Calculations on substitutional Al on an Ga site with added F near the amorphous HfO2/amorphous InGaZnO4 interface (within non-crystalline InGaZnO4, 1.0 Å from interface no. 1) with HSE06 (remark: one site in one model; the passivant doesn't stay bonded at the defect) yield a net spin magnetic moment in charge state 0 of 1 Bohr magnetons and a largest Hirshfeld atomic magnetic moment, on O, in charge state 0 of 0.67 Bohr magnetons.
Calculations on an O vacancy near the interface of SiO2 on Si0.5Ge0.5(001) strained to Si (within a-SiO2, 0.4 Å beyond interface 1, first shell of 2 Si) with HSE06 (remark: one site in one model) yield a net spin magnetic moment in charge state 0 of 0.00 Bohr magnetons and a minimum silicon–silicon separation across the vacancy in the 0 charge state of 3.99 angstrom.
With HSE06, we obtain for an O vacancy close to the o-Hf0.5Zr0.5O2(100)/a-Al2O3 heterointerface (within a-Al2O3, 3.9 Å beyond interface 2, first shell of 3 Al) (remark: one site in one model) a net spin magnetic moment in charge state 0 of 0.00 Bohr magnetons and a minimum aluminum–aluminum separation across the vacancy in the 0 charge state of 2.69 angstrom.
Calculations on an interstitial H atom near the interface of an Al2O3 layer on Ge(001) (0.2 Å into the Ge from interface 1, the upper (001) face of Ge against Al2O3, bonded to 1 O at charge +1, bonded to 1 Ge at charge -1) with HSE06 (remark: one site in one model) yield a net spin magnetic moment in charge state -1 of 0.00 Bohr magnetons, a shortest bond length of the H atom, to Ge, charge state -1 of 1.526 angstrom and an IAO-based partial atomic charge on H at total charge -1 of -0.06 e.
With RPBE-D3(0) on r2SCAN+rVV10 geometries, we obtain for one P atom on free-standing monolayer 1H-MoS2 with O in place of one S of the upper face (where it lands from below) a total magnetic moment of 1 Bohr magnetons.
With HSE06, we obtain for C_i near the nitrided SiO2/4H-SiC(11-20) interface (0.9 Å into the 4H-SiC from interface 2, bonded to 1 O at charge +2, bonded to 1 N + 3 Si at charge -2) (remark: one site in one model) a net spin magnetic moment in charge state -1 of 1 Bohr magnetons, a shortest bond length of the C atom, to N, charge state -1 of 1.359 angstrom, an IAO-based partial atomic charge on C at total charge -1 of -0.62 e and a largest Hirshfeld atomic magnetic moment, on C, in charge state -1 of 0.39 Bohr magnetons.
With HSE06, we obtain for an O-vacancy defect with NH added, near the a-HfO2/a-In2O3 heterointerface (within non-crystalline HfO2, 1.0 Å from interface no. 1) (remark: one site in one model; the passivant doesn't stay bonded at the defect; the defect moves or rebonds away from this site; its depth differs with its charge) a net spin magnetic moment in charge state +6 of 0.00 Bohr magnetons.
With HSE06, we obtain for an Al vacancy near the interface of pseudomorphic Al0.25Ga0.75N on GaN(0001) (depth 1.6 Å in Al0.25Ga0.75N from interface 1, GaN Ga-face (0001) contacting Al0.25Ga0.75N, bonded to 4 N) (remark: one site in one model; the defect moves or rebonds away from this site) a net spin magnetic moment in charge state +2 of 1 Bohr magnetons, a minimum nitrogen–nitrogen separation across the vacancy in the +2 charge state of 1.41 angstrom and a largest Hirshfeld atomic magnetic moment, on N, in charge state +2 of 0.42 Bohr magnetons.
Calculations on interstitial O near the interface of amorphous Al2O3 on amorphous SiO2 (5.5 Å into the amorphous Al2O3 from interface 2, bonded to 1 O at charge +2, bonded to 2 Al at charge -2) with HSE06 (remark: one site in one model) yield a net spin magnetic moment in charge state +1 of 1 Bohr magnetons, a shortest bond length of the O atom, to O, charge state +1 of 1.298 angstrom, an IAO-based partial atomic charge on O at total charge +1 of -0.21 e and a largest Hirshfeld atomic magnetic moment, on O, in charge state +1 of 0.49 Bohr magnetons.
Calculations on a regular O atom (as a self-trapping site) near the interface of amorphous Al2O3 on amorphous InGaZn4O7 (within a-Al2O3, 3.0 Å beyond interface 1, first shell of 2 Al) with HSE06 (remark: one site in one model) yield a net spin magnetic moment in charge state 0 of 0.00 Bohr magnetons.
Calculations on one B atom on free-standing monolayer h-BN with a 21.8° tilt boundary of pentagons and heptagons, with B-B bonds (binding site reached from the side opposite the upper one, the two sides of the relaxed defect differing) with r2SCAN+rVV10 (remark: bonds of the sheet break open) yield a total magnetic moment of 1 Bohr magnetons.
With HSE06, we obtain for an O vacancy with added F near the interface of Si4O5N2 on Si(001) (1.5 Å into the amorphous Si4O5N2 from interface 1) (remark: one site in one model) a net spin magnetic moment in charge state +1 of 0.00 Bohr magnetons, a shortest bond length of the F atom, to Si, charge state +1 of 1.756 angstrom and an IAO-based partial atomic charge on F at total charge +1 of -0.45 e.
With HSE06, we obtain for vacant O site near the boundary between non-crystalline La2O3 and non-crystalline SiO2 (within a-SiO2, 6.0 Å beyond interface 1, first shell of 2 Si) (remark: one site in one model) a net spin magnetic moment in charge state +1 of 1 Bohr magnetons, a minimum silicon–silicon separation across the vacancy in the +1 charge state of 3.14 angstrom and a largest Hirshfeld atomic magnetic moment, on Si, in charge state +1 of 0.69 Bohr magnetons.
Calculations on one bromine atom on free-standing monolayer hexagonal BN with a four-atom pore made by removing one N and its three neighbours (permeation TS) with RPBE-D3(0) on r2SCAN+rVV10 geometries (remark: bonds of the sheet break open; the top is no saddle, but the path's highest minimum) yield a total magnetic moment of 1 Bohr magnetons, a m_opp,max within the PAW sphere of 0.45 Bohr magnetons and a largest absolute atomic moment inside the PAW augmentation sphere of 0.46 Bohr magnetons.
With HSE06, we obtain for interstitial H near the interface of nitrided SiO2 on Si(110) (depth of 0.5 Å in amorphous SiO2 from interface 1, 1 N neighbor(s) in charge state +1, 1 Si neighbor(s) in charge state -1) (remark: one site in one model) a net spin magnetic moment in charge state +1 of 0.00 Bohr magnetons, a shortest bond length of the H atom, to N, charge state +1 of 1.031 angstrom and an IAO-based partial atomic charge on H at total charge +1 of 0.32 e.
With HSE06, we obtain for oxygen vacancy (V_O) in the vicinity of the GeO2/Ge(001) interface (within a-GeO2, 4.8 Å beyond interface 1, first shell of 2 Ge) (remark: one site in one model) a net spin magnetic moment in charge state +2 of 0.00 Bohr magnetons and a minimum germanium–germanium separation across the vacancy in the +2 charge state of 4.24 angstrom.
Calculations on an O vacancy with added H near the interface of orthorhombic HfO2(100) on amorphous SiO2 (0.7 Å into the orthorhombic HfO2 from interface 1) with HSE06 (remark: one site in one model; the passivant doesn't stay bonded at the defect; its depth differs with its charge) yield a net spin magnetic moment in charge state +2 of 1 Bohr magnetons, a shortest bond length of the H atom, to O, charge state +2 of 0.968 angstrom, an IAO-based partial atomic charge on H at total charge +2 of 0.42 e and a largest Hirshfeld atomic magnetic moment, on Hf, in charge state +2 of 0.34 Bohr magnetons.
With HSE06, we obtain for nitrogen vacancy near the SiO2/GaN(1-100) interface (0.5 Å from interface 1 on the GaN side, at a site with 3 Ga and 1 Si nearest neighbours) (remark: one site in one model) a net spin magnetic moment in charge state -1 of 0.00 Bohr magnetons and a minimum gallium–gallium separation across the vacancy in the -1 charge state of 2.51 angstrom.
Calculations on Mg on Ga's site with added H near the interface of Si3N4 on the polar faces of Al0.25Ga0.75N (3.1 Å into the Al0.25Ga0.75N from interface 1, the metal face, (0001), of Al0.25Ga0.75N against Si3N4) with HSE06 (remark: one site in one model; its depth differs with its charge) yield a net spin magnetic moment in charge state 0 of 0.00 Bohr magnetons.
Calculations on an O vacancy in the interfacial region between Al2O3 and the In-terminated InP(001) substrate (5.8 Å into the amorphous Al2O3 from interface 2, the lower cation-terminated (001) face of InP against Al2O3, at a site bonded to 3 Al) with HSE06 (remark: one site in one model) yield a net spin magnetic moment in charge state +2 of 0.00 Bohr magnetons and a minimum aluminum–aluminum separation across the vacancy in the +2 charge state of 4.00 angstrom.
Calculations on an extra hydrogen atom in an interstitial position near the boundary between Al2O3 (amorphous) and In2O3(001) (bixbyite) (depth of 2.1 Å in amorphous Al2O3 from interface 1, 1 O neighbor(s) in charge state +1, 1 Al neighbor(s) in charge state -1) with HSE06 (remark: one site in one model) yield a net spin magnetic moment in charge state -1 of 0.00 Bohr magnetons, a shortest bond length of the H atom, to Al, charge state -1 of 1.647 angstrom and an IAO-based partial atomic charge on H at total charge -1 of -0.28 e.
With HSE06, we obtain for Fe-for-Hf substitution in a freestanding 1T-phase HfSe2 monolayer (remark: the spin is unsure; a carrier spreads over the cell; such sites, shapes and spins missed their lab check) a net magnetic moment from spin at q = 0 of 6 Bohr magnetons.
Calculations on interstitial-type O defect near the boundary of non-crystalline ZrO2 on non-crystalline Al2O3 (depth of 5.1 Å in amorphous Al2O3 from interface 2, 2 O neighbor(s) in charge state +2, 3 Al neighbor(s) in charge state -2) with HSE06 (remark: one site in one model; its depth differs with its charge) yield a net spin magnetic moment in charge state +1 of 1 Bohr magnetons, a shortest bond length of the O atom, to O, charge state +1 of 1.303 angstrom, an IAO-based partial atomic charge on O at total charge +1 of -0.17 e and a largest Hirshfeld atomic magnetic moment, on O, in charge state +1 of 0.45 Bohr magnetons.
With HSE06, we obtain for C on Ga's site with added H near the interface of Al2O3 on GaN(0001) (3.3 Å deep in GaN, interface 1, Ga-face (0001) GaN/Al2O3) (remark: one site in one model; the passivant doesn't stay bonded at the defect) a net spin magnetic moment in charge state +4 of 0.00 Bohr magnetons.